{"compound": "hydroxylated hexagonal La₂O₃(0001) surface at a coverage of 10.0 OH nm⁻²", "system": "O atom (in C2H3O2; bonded to C, and to 2 La of the surface; accepting an H bond from O) of the adsorbed product of the step OH* + AcOH → OAc* + H2O, at a coverage of 0.83/nm²", "method": "r2SCAN ΔSCF on r2SCAN+rVV10 geometries", "remark": "not checked against measurements; one of several forms of this termination; the surface is metastable, as it has a lower form; the product may have lower forms; a little less sure, as it converged slowly", "core-level O 1s binding-energy shift (relative to O bonded to C in gaseous AcOH) [eV]": -2.55, "final-state (screening) part of the O 1s shift (relative to O bonded to C in gaseous AcOH) [eV]": -1.91}
{"compound": "hydroxylated m-HfO₂(-111) (2.3 terminal OH nm⁻², 2.3 bridging OH nm⁻²)", "system": "reaction O-GaEt2* + H2O → O-GaEt(OH)* + C2H6 (co-reactant's ligand exchange; following O-H* + GaEt3 → O-GaEt2* + C2H6; the grafted Ga is bonded to one O and one OH of the surface), surface supercell of 1.31 nm²", "method": "r2SCAN+rVV10", "remark": "the saddle covers only a later part of the step", "Bader charge of the reacting Ga atom at the transition state [e]": 1.62, "Bader charge of the reacting C atom at the transition state [e]": -0.39}
{"compound": "gas-phase addition of BH₃ to Nb((CH₃)₃CN)(N(CH₃)₂)3 giving NbH(BH₂NC(CH₃)₃)(N(CH₃)₂)3", "method": "ωB97M-V//ωB97X-D3(BJ)", "remark": "not checked against measurements; a species has a lower, rearranged form", "reaction enthalpy at 298 K [kJ/mol]": -117.9, "Gibbs energy of reaction at 100 °C and 1 bar [kJ/mol]": -52.8, "Gibbs energy of reaction at 200 °C and 1 bar [kJ/mol]": -35.8, "Gibbs energy of reaction at 300 °C and 1 bar [kJ/mol]": -19.0, "Gibbs energy of reaction at 400 °C and 1 bar [kJ/mol]": -2.4}
{"compound": "amorphous SiO2 with 4.1 OH per nm²", "system": "band of the bend of OH bonded to Si (mixed with the Si-O stretch of OH bonded to Si; motion of the slab's own bonds; the 3rd highest in wavenumber of 3 such; 2 modes per cell) at the reacting site before the step O-H* + SiH3(NiPr2) → O-SiH3* + HNiPr2, 1.5 nm² cell", "method": "PBEsol", "remark": "such values missed their lab check in r2SCAN+rVV10; one small patch, and a learned potential made the glass", "harmonic wavenumber (intensity-weighted mean) [cm-1]": 843}
{"compound": "reaction Hf(CH3O)(MeCp)2* → Hf(MeCp)2* + CH3O* on Si-terminated HfSi(210) (axes b < c < a)", "method": "RPBE//rev-vdW-DF2", "activation barrier from the adsorbed reactant [eV]": 1.15}
{"compound": "an adlayer of NH on Al-terminated Ni2Al3(10-11)", "system": "1.21 nm² cell", "method": "optB88-vdW//rev-vdW-DF2", "remark": "not checked against measurements; the surface itself rearranges", "mean formation energy per adsorbate (6.6 per nm², against NH3(g) and H2(g)) [eV]": -1.28, "mean formation energy per adsorbate (8.3 per nm², against NH3(g) and H2(g)) [eV]": -1.19, "mean formation energy per adsorbate (10.8 per nm², against NH3(g) and H2(g)) [eV]": -1.14, "mean formation energy per adsorbate (12.4 per nm², against NH3(g) and H2(g)) [eV]": -1.06, "mean formation energy per adsorbate (13.2 per nm², against NH3(g) and H2(g)) [eV]": -0.89}
{"compound": "bare (10-10) facet of hexagonal wurtzite ZnO", "system": "Ti atom (in Cl2Ti; bonded to 2 Cl, and to 4 O of the surface) of the adsorbed product of the step TiCl3* → TiCl2* + Cl* (earlier: TiCl4 dissociates at its bond to Cl), at a coverage of 0.75/nm²", "method": "r2SCAN ΔSCF on r2SCAN+rVV10 geometries", "remark": "not checked against measurements; the product may have lower forms; less sure, as electrons probably drifted into a level that the hole pulls down; less sure for a transition metal in a compound", "core-level Ti 2p3/2 binding-energy shift (relative to Ti bonded to 4 Cl in gaseous TiCl4) [eV]": -2.36, "final-state (screening) part of the Ti 2p3/2 shift (relative to Ti bonded to 4 Cl in gaseous TiCl4) [eV]": -1.77}
{"compound": "CoAl (cobalt monoaluminide)", "space_group": "Pm-3m", "system": "chemical (antisite) disorder, LRO parameter η = 0.00 (η = 1 perfectly ordered, η = 0 random), spins initialized parallel", "method": "r2SCAN on PBEsol geometries", "remark": "the lattice partly rebuilt itself on relaxing; a cell changed shape, which a film might not allow; this functional tends to overestimate metals' moments", "mean size of an atom's magnetic moment [μB]": 0.56, "largest size of an atom's magnetic moment [μB]": 1.80}